[HSE06] InKFr2Br6 (Fm-3m, cubic): calculated VBM–CBM gap = 3.74 eV
[HSE06] SnH2F2 (P21): calculated VBM–CBM gap = 4.70 eV
[GW (G0W0@r2SCAN)] tetragonal strontium hafnate (I4/mcm, tetragonal): calculated VBM–CBM gap = 6.39 eV; vs experiment: SrHfO3 (cubic perovskite, Pm-3m): band gap 6.1 eV
[HSE06] NpAuFrTe3 (Cmcm, orthorhombic): calculated VBM–CBM gap = 1.10 eV
[HSE06] UPd2Cs2Se4 (C2/m, monoclinic): calculated VBM–CBM gap = 0.00 eV
[HSE06] Bi2Pd2Sr (P21/m, monoclinic): calculated VBM–CBM gap = 0.00 eV; vs experiment: Bi2Pd2Sr (CaBe2Ge2 type, P4/nmm): band gap 0 eV (a metal, no gap)
[r2SCAN] Ag4Zn7Al (Cm): calculated VBM–CBM gap = 0.00 eV
[HSE06] KAuI4O12 (C2, monoclinic): calculated VBM–CBM gap = 3.74 eV
[HSE06] AlCr3 (Fm-3m, cubic): calculated VBM–CBM gap = 0.00 eV
[HSE06] Pt4NiFe4 (I4/mmm, tetragonal): calculated VBM–CBM gap = 0.00 eV
[HSE06] K2NaAg3C6N6 (P-31m, trigonal): calculated VBM–CBM gap = 3.67 eV
[HSE06] Cs2ThP2O8 (I41/amd, tetragonal): calculated VBM–CBM gap = 5.48 eV